Computed values

At the rev-vdW-DF2 level, the band of the antisymmetric Ru-C stretch of CH bonded to two C and Ru (2 modes per cell) at the reacting site after the step O-H* + RuCp2 → O-Ru(C5H5)* + CpH on hydroxylated α-Al2O3(0001), with 15.3 bridging OH per nm² (1.4 nm² cell) (remark: the product may have lower forms) shows a mean bond distance of the stretching bonds of 2.113 Å. According to harmonic transition-state theory on RPBE//rev-vdW-DF2, the reaction Rh(Cp)* → Rh(cyclo[CCHCHCHCH])* + H* on Al/Rh-terminated RhAl(110) precovered with 4.9 AlCl per nm² (cell cross-section 1.01 nm^2) (remark: an adsorbed state may be short-lived) has a log10 of the forward rate constant in s⁻¹ at 200 °C of -6.4, a log10 of the forward rate constant in s⁻¹ at 300 °C of -3.0, a log10 of the forward rate constant in s⁻¹ at 400 °C of -0.6 and a log10 of the reverse rate coefficient in s⁻¹ per surface site at 300 °C, for unit coverages of the reacting species of 5.6. At the r2SCAN+rVV10 level, the reaction Nb-O + NH3 → Nb-NH2 + H-O of one molecule with one Nb-O bond in amorphous Nb2O5 (at one 2 Å bond picked as typical, with the attacked Nb bonded to 6 O, and the leaving O to 2 Nb at an angle of 148° to the bond, before the molecule comes) (remark: a learned potential made the glass) shows a net Bader charge of the niobium atom under attack of 2.86 e and a Bader charge on the leaving O atom of -1.09 e. According to ωB97M(2) with measured sublimation enthalpies, the reaction W((CH3)3CN)2(N(CH3)2)2(g) + 24 N2O(g) → W(s) + 12 CO2(g) + 15 H2(g) + 26 N2(g) (remark: the same calculation in ωB97M-V missed its lab check) has a 298 K reaction enthalpy of -66.66 eV. At the r2SCAN level, oxygen vacancy (V_O) close to the interface between amorphous Y2O3 and amorphous SiO2 (1.3 Å into the amorphous Y2O3 from interface 1, total charge 0, reaction: among the atoms of the O vacancy + H2, a step that breaks Y-O, Y-H, Y-O and Y-H and forms Y-H, Y-O, Y-H and Y-H) (remark: one path at one site in one model; an end point may not be fully relaxed; not checked against measurements) shows an IS energy referenced to the separated reactants, neutral site and gas-phase H2 of -1.91 eV. According to r2SCAN-D4//ωB97X-D3(BJ), the gas-phase protolysis Ni(CH2CHCH2)Cp + CH3CH2OH → Ni(CH2CHCH2)(CH3CH2O) + CpH (remark: the same calculation in ωB97M-V missed its lab check on activation energies; the saddle lies below the separated products) has a Δ‡H at 298 K (singlet PES, referenced to separated reactants) of 65.4 kJ mol⁻¹. According to ωB97M-V without VV10//ωB97X-D3(BJ), gaseous BCl2(hmds) (name: (bis(trimethylsilyl)amino)dichloroborane) has a permanent electric dipole moment of 2.67 D. At the RPBE//r2SCAN+rVV10 level, Si(110), with one H on each top Si atom, after replacing 7.2 H per nm² by I (1.25 nm² cell) (remark: a rebuilt layer, which a real surface needn't reach; r2SCAN+rVV10 missed its lab check on level shifts) shows an E_vac(modified) − E_vac(unmodified), each relative to the potential deep in the slab of 0.44 eV. At the HSE06 level, interstitial H near the interface of HfO2 on Ga-terminated GaAs(001) (0.1 Å into the amorphous HfO2 from interface 2, the lower cation-terminated (001) face of GaAs against HfO2, bonded to 1 O at charge +1, bonded to 1 Ga + 1 Hf at charge -1) (remark: one site in one model) shows a net magnetic moment (spin only) in charge state -1 of 0.00 μB, a shortest interatomic distance from the H atom to a bonded neighbour, Ga, charge state -1 of 1.618 Å and an IAO atomic charge of H for the defect in charge state -1 of -0.17 e. According to LAK on r2SCAN geometries, an O atom (bonded to 4 In and 1 Zn; 3.08 Å from the defect) at an O vacancy holding one H (charge +1; as H on metal; the missing O was bonded to 2 In and 2 Zn; nearest metals In at 1.9 Å, Zn at 2.0 Å, Zn at 2.4 Å, In at 2.6 Å and Ga at 3.5 Å) in a-InGaZnO (In:Ga:Zn = 5:1:3) (remark: such values missed their lab check; a learned potential made the glass) has a ¹⁷O C_Q of -2.22 MHz. According to HISS, an Al vacancy near the interface of pseudomorphic Al0.5Ga0.5N on GaN(0001) (1.0 Å into the Al0.5Ga0.5N from interface 2, the N face, (000-1), of GaN against Al0.5Ga0.5N, at a site bonded to 4 N, Fermi level at the VBM of GaN, against fcc Al) (remark: one site in one model; the defect moves or rebonds away from this site; a hybrid's energy for a metal is a doubtful reference; not checked against measurements) has a ΔE_f, charge state +2 of 8.35 eV. At the r2SCAN level, an O atom (bonded to 3 In; 2.58 Å from the defect) at an O vacancy holding two H (charge 0; as two H on metals; the missing O was bonded to 4 In; nearest metals In at 1.9 Å, In at 2.1 Å, In at 2.4 Å, In at 2.6 Å and In at 3.4 Å) in a-In-Zn-O (cation ratio In:Zn = 2:1) (remark: such values missed their lab check; a learned potential made the glass) shows a ¹⁷O C_Q of 4.53 MHz and a quadrupolar asymmetry parameter η_Q of 0.54.